Computed values

crystal; case; theory; remark; result
NbO(OH)₄(H₂O)- + Cl- + H+ = NbOCl(OH)₃(H₂O)- + H₂O (aqueous); -; PBE0-D3(BJ)/SMD//B3LYP-D4 with no outer waters and a literature proton hydration energy; not checked against measurements, and ωB97M-V/SMD's mean absolute error on binding constants is 8.1 log units; log10 of the equilibrium constant at 25 °C 13.3
aqueous equilibrium [MoO(OH)3(H2O)] + Cl⁻ + H⁺ ⇌ [MoOCl(OH)2(H2O)2]; -; ωB97M-V/SMD//B3LYP-D4 with 12 explicit outer waters; not checked against measurements, and ωB97M-V/SMD's mean absolute error on binding constants is 1.8 log units; "log10 of the equilibrium constant at 25 °C 1.8; standard Gibbs energy of reaction at 25 °C -10.0 kJ/mol"
aqueous-phase conversion of [SnCl₃(OH)(H₂O)₂] to [SnCl₄(H₂O)₂] with uptake of Cl⁻ and H⁺ and release of H₂O; -; r2SCAN-D4/SMD//B3LYP-D4 with no outer waters and a literature proton hydration energy; not checked against measurements, and ωB97M-V/SMD's mean absolute error on binding constants is 8.1 log units; log10 of the equilibrium constant at 25 °C 6.7
the aqueous equilibrium [Sn(OH)4(H2O)2] + C2H5NO2 ⇌ [Sn(C2H4NO2)(OH)3(H2O)] + 2 H2O; ligand, in any protonation state: glycinate; ωB97M-V/SMD//B3LYP-D4 with no outer waters; not checked against measurements, and ωB97M-V/SMD's mean absolute error on binding constants is 8.1 log units; "log10 of the equilibrium constant at 25 °C 8.7; standard Gibbs energy of reaction at 25 °C -49.5 kJ/mol"
aqueous-phase conversion of [PtCl₃(OH)(H₂O)₂] to [PtCl₄(H₂O)₂] with uptake of Cl⁻ and H⁺ and release of H₂O; -; r2SCAN-D4/SMD//B3LYP-D4 with no outer waters and a literature proton hydration energy; not checked against measurements, and ωB97M-V/SMD's mean absolute error on binding constants is 8.1 log units; log10 of the equilibrium constant at 25 °C 10.6
solution-phase exchange [Ge(OH)₅]⁻ + C₃H₄O₄ ⇄ [Ge(C₃H₂O₄)(OH)₃(H₂O)]⁻ + H₂O (solvent: water); ligand, in any protonation state: malonate; LC-ωPBE-D3(BJ)/SMD//B3LYP-D4 with no outer waters; not checked against measurements, and ωB97M-V/SMD's mean absolute error on binding constants is 8.1 log units; log10 of the equilibrium constant at 25 °C 5.5
the aqueous equilibrium [NbO(OH)4(H2O)]⁻ + H2O2 ⇌ [NbO(O2)(OH)2(H2O)2]⁻ + H2O; ligand, in any protonation state: peroxide; ωB97M-V/SMD//B3LYP-D4 with 12 explicit outer waters plus a DLPNO-CCSD(T) correction found without them; not checked against measurements, and ωB97M-V/SMD's mean absolute error on binding constants is 1.8 log units; log10 of the equilibrium constant at 25 °C 10.3
solution equilibrium [TiOF₄]^2- + HF <=> [TiF₅(OH)]^2- with water as the solvent; -; ωB97M-V/SMD//B3LYP-D4 with 12 explicit outer waters; not checked against measurements, and ωB97M-V/SMD's mean absolute error on binding constants is 1.8 log units; "log10 of the equilibrium constant at 25 °C 6.9; standard Gibbs energy of reaction at 25 °C -39.6 kJ/mol"